Simulation summary

| Crystal | Symmetry | Case | Theory | Remark | Result |
|---|---|---|---|---|---|
| ZnSe (zinc selenide) | - | Ge_Zn center | HSE06 | a charge may not be stable; the host's gap may be too narrow | (+2/+1) CTL above the VBM 1.10 eV; (+2/+1) CTL below the CBM 1.32 eV; (+1/0) CTL above the VBM 1.31 eV; (+1/0) CTL below the CBM 1.11 eV |
| tellurobismuthite (bismuth telluride) | - | Ga_Bi center | r2SCAN+rVV10 with HSE06 band edges | a charge may not be stable; spin-orbit coupling matters here, and is left out; this method missed its lab check | (0/-2) CTL above the VBM 0.68 eV; (0/-2) CTL below the CBM 0.16 eV |
| Ti_W+V_Se defect complex in free-standing 2H-WSe2 single layer | - | - | r2SCAN+rVV10 + SOC | such values missed their lab check | (0/-1) CTL above the VBM 0.45 eV; (0/-1) CTL below the CBM 0.96 eV; ε(0/-1) − E_vac -4.64 eV; (-1/-2) CTL above the VBM 1.21 eV; (-1/-2) CTL below the CBM 0.20 eV; ε(-1/-2) − E_vac -3.88 eV |
| Co atom dissolved interstitially in amorphous Si3N4 | - | mean of per-cell minimum-energy sites | DD-PBE0 on r2SCAN geometries | not checked against measurements; a learned potential made the glass; the guest binds to a flaw of the glass in some cells; charge or spin leaves the guest in some cells; an electronic state is unsure; inside a band | (+3/+2) CTL above the VBM -0.10 eV |
| HfO2 | Pca21 | Mg on Hf's site next to N on O's site, in its lowest form at each charge | DD-r2SCAN | not checked against measurements | (+3/+2) CTL above the VBM 1.44 eV; pressure dependence of the (+3/+2) level above EV, d(ET − EV)/dP -23 meV/GPa; d[EC − ε(+3/+2)]/dP 34 meV/GPa |
| diamond (carbon) | - | Cr_i center | r2SCAN with HSE06 band edges | a lower state may be missing; less sure for a partly filled d or f shell; the host's gap may be too narrow | (+1/0) CTL above the VBM 1.33 eV; (+1/0) CTL below the CBM 3.97 eV; (0/-1) CTL above the VBM 3.80 eV; (0/-1) CTL below the CBM 1.50 eV |
| A-lanthanum oxide | - | Ru_La center | r2SCAN with HSE06 band edges | less sure for a partly filled d or f shell; r2SCAN misplaces the host's 4f levels; the host's gap may be too narrow | (-1/-2) CTL above the VBM 3.74 eV; (-1/-2) CTL below the CBM 1.54 eV; (-2/-3) CTL above the VBM 4.11 eV; (-2/-3) CTL below the CBM 1.17 eV |
| ZrO2 (zirconia) | P4_2/nmc, no. 137 | Pt_i center | r2SCAN with HSE06 band edges | a lower state may be missing; spin-orbit coupling matters here, and is left out; less sure for a partly filled d or f shell; the host's gap may be too narrow | (+2/0) CTL above the VBM 3.40 eV; (+2/0) CTL below the CBM 2.31 eV |
| 4H-SiC | P63mc | interstitial H next to interstitial N, in its lowest form at each charge | r2SCAN | not checked against measurements | (+1/0) CTL above the VBM 0.26 eV; pressure dependence of the (+1/0) level above EV, d(ET − EV)/dP 4 meV/GPa; d[EC − ε(+1/0)]/dP -2 meV/GPa |
| ordered Hf0.5Zr0.5O2 | P-1, no. 2 | Si_O center, ordered alloy, Wyckoff 2i, site environment 1 Hf + 2 Zr + 1 O, d_avg = 2.20 Å | HSE06 | the host's gap may be too narrow | (+4/+2) CTL above the VBM 3.37 eV; (+4/+2) CTL below the CBM 2.08 eV; (+2/0) CTL above the VBM 4.33 eV; (+2/0) CTL below the CBM 1.12 eV; (0/-2) CTL above the VBM 4.68 eV; (0/-2) CTL below the CBM 0.76 eV |
| β-silicon nitride | P6_3/m, no. 176 | Os_Si center, M_tot = 1 μ_B at q = -1, M_tot = 0 μ_B at q = -2, metastable state at q = -1 | HSE06 | one charge is never the lowest (negative U); the spin is unsure | (-1/-2) CTL above the VBM 2.00 eV; (-1/-2) CTL below the CBM 3.77 eV |
| an extra Li atom in amorphous Si2N2O | - | mean over cells' lowest sites | r2SCAN+rVV10 on r2SCAN geometries | not checked against measurements; a learned potential made the glass; an electronic state is unsure; the guest binds to a flaw of the glass in some cells; charge or spin leaves the guest in some cells | (+1/0) CTL above the VBM 2.33 eV |
| ordered In0.75Al0.25As | P-43m, no. 215 | Sb_In center, ordered alloy | HSE06 | spin-orbit coupling matters here, and is left out | (+2/+1) CTL above the VBM 0.73 eV; (+2/+1) CTL below the CBM 0.31 eV |
| bixbyite indium oxide | Ia-3, no. 206 | Se_O center, most stable geometry for each charge state | DD-r2SCAN | not checked against measurements | (+2/0) CTL above the VBM 2.11 eV; pressure dependence of the (+2/0) level above EV, d(ET − EV)/dP 0 meV/GPa; d[EC − ε(+2/0)]/dP 36 meV/GPa |
| Si2N2O (disilicon dinitride oxide) | Cmc2_1, no. 36 | (V_O–V_O) defect complex, most stable geometry for each charge state | DD-r2SCAN | not checked against measurements | (0/-1) CTL above the VBM 6.20 eV; pressure dependence of the (0/-1) level above EV, d(ET − EV)/dP 23 meV/GPa; d[EC − ε(0/-1)]/dP 40 meV/GPa |
| Cu substituting for Hf in free-standing monolayer 1T-HfS2 | - | - | r2SCAN+rVV10 + SOC | such values missed their lab check | (+1/0) CTL above the VBM 0.01 eV; (+1/0) CTL below the CBM 1.55 eV; ε(+1/0) − E_vac -6.63 eV; (0/-1) CTL above the VBM 0.24 eV; (0/-1) CTL below the CBM 1.32 eV; ε(0/-1) − E_vac -6.40 eV |
| CuAu-ordered Ga0.5Al0.5As | - | Ti_Ga center, ordered alloy | HSE06 | less sure for a partly filled d or f shell; this method missed its lab check | (+1/0) CTL above the VBM 0.45 eV; (+1/0) CTL below the CBM 1.39 eV; (0/-1) CTL above the VBM 1.44 eV; (0/-1) CTL below the CBM 0.41 eV |
| substitutional defect Au_S in an unsupported 2H-WS2 sheet one monolayer thick | - | - | HSE06 | such values missed their lab check | (+1/0) CTL above the VBM 1.01 eV; (+1/0) CTL below the CBM 1.36 eV; ε(+1/0) − E_vac -5.11 eV; (0/-1) CTL above the VBM 2.06 eV; (0/-1) CTL below the CBM 0.30 eV; ε(0/-1) − E_vac -4.05 eV |
| zinc-blende GeSi | F-43m | P on Ge's site | DD-RSH-CAM | not converged with the cell's size; a less sure level; may be too deep; this method missed its lab check | (+1/0) CTL above the VBM 0.98 eV; (+1/0) CTL below the CBM 0.03 eV |
| ferroelectric lithium tantalate | - | Cu_Li center | DD-RSH-CAM | less sure for a partly filled d or f shell; this method missed its lab check | (+2/+1) CTL above the VBM 1.74 eV; (+2/+1) CTL below the CBM 4.88 eV; (+1/0) CTL above the VBM 4.83 eV; (+1/0) CTL below the CBM 1.79 eV |
| γ-InSe | R3m | Si on Se's site, on the 3a site with 3 In neighbours at a mean 2.65 Å | DD-RSH-CAM | a charge may not be stable | (-1/-2) CTL above the VBM 1.32 eV; (-1/-2) CTL below the CBM 0.13 eV |
| GaN (gallium nitride) | - | Hg_Ga center, N↑ − N↓ equivalent to 2 μB at q = +1 and 1 μB at q = 0 | HSE06 | - | (+1/0) CTL above the VBM 0.21 eV; (+1/0) CTL below the CBM 3.00 eV |
| B-Ta2O5 | C2/c | Sb on Ta's site | HSE06 | the host's gap is unsure | (+1/0) CTL above the VBM 0.63 eV; (+1/0) CTL below the CBM 4.13 eV; (0/-2) CTL above the VBM 3.83 eV; (0/-2) CTL below the CBM 0.93 eV |
| ordered Ge0.25Si0.75 | P-4m2, no. 115 | Pt_Si center, ordered alloy, 4-fold Si-coordinated 1c site, mean host bond length 2.36 Å | G0W0 from r2SCAN + r2SCAN relaxation energies | spin-orbit coupling matters here, and is left out; less sure for a partly filled d or f shell; a charge may not be stable; not converged with the cell's size; not checked against measurements | (+2/+1) CTL above the VBM -0.02 eV |
| ScAl7N8 | Cm | interstitial C, an ordered alloy | DD-RSH-CAM | a lower state may be missing; this method missed its lab check | (+4/+3) CTL above the VBM 1.64 eV; (+4/+3) CTL below the CBM 4.38 eV; (+3/+2) CTL above the VBM 1.96 eV; (+3/+2) CTL below the CBM 4.05 eV; (+2/+1) CTL above the VBM 2.59 eV; (+2/+1) CTL below the CBM 3.42 eV |
| a vacancy of Zr in free-standing monolayer 1T-ZrS2 | - | - | rev-vdW-DF2 | one charge is never the lowest in HSE06 (negative U); such values missed their lab check | (0/-1) CTL above the VBM 1.26 eV; (0/-1) CTL below the CBM -0.12 eV; ε(0/-1) − E_vac -5.33 eV; (-1/-2) CTL above the VBM 0.79 eV; (-1/-2) CTL below the CBM 0.35 eV; ε(-1/-2) − E_vac -5.81 eV |
| sapphire (alumina) | - | Rh_i center, M_tot = 0 μ_B at q = +3, M_tot = 1 μ_B at q = +2, metastable state at q = +3 | HSE06 | - | (+3/+2) CTL above the VBM 3.25 eV; (+3/+2) CTL below the CBM 4.87 eV |
| InGaZnO4 | P2/m | vacancy of Ga, with its cations ordered, net spin 1 μB at charge 0 and 0 μB at charge -1 | HISS | one charge is never the lowest (negative U); the same atoms are lower as another defect; this method missed its lab check | (0/-1) CTL above the VBM 2.43 eV; (0/-1) CTL below the CBM 1.61 eV |
| MgO (magnesium oxide) | - | (B_Mg–N_O) defect complex, most stable geometry for each charge state | r2SCAN | not checked against measurements | (0/-2) CTL above the VBM 5.38 eV; pressure dependence of the (0/-2) level above EV, d(ET − EV)/dP 39 meV/GPa; d[EC − ε(0/-2)]/dP 22 meV/GPa |
| N adatom defect in free-standing monolayer MoTe2 (2H phase) | - | - | rev-vdW-DF2 | the same atoms are lower as another defect; such values missed their lab check | (+2/+1) CTL above the VBM -0.29 eV; (+2/+1) CTL below the CBM 1.39 eV; ε(+2/+1) − E_vac -5.37 eV; (+1/0) CTL above the VBM 0.13 eV; (+1/0) CTL below the CBM 0.98 eV; ε(+1/0) − E_vac -4.95 eV |
| ZnO (zinc oxide) | - | V_O center, N↑ − N↓ equivalent to 0 μB at q = +2 and 1 μB at q = +1 | HSE06 | one charge is never the lowest (negative U) | (+2/+1) CTL above the VBM 1.91 eV; (+2/+1) CTL below the CBM 0.63 eV |
| GaAs (gallium arsenide) | - | (O_As–V_Ga) defect complex, most stable geometry for each charge state | r2SCAN | - | (0/-1) CTL above the VBM 0.12 eV; pressure dependence of the (0/-1) level above EV, d(ET − EV)/dP -11 meV/GPa; d[EC − ε(0/-1)]/dP 121 meV/GPa |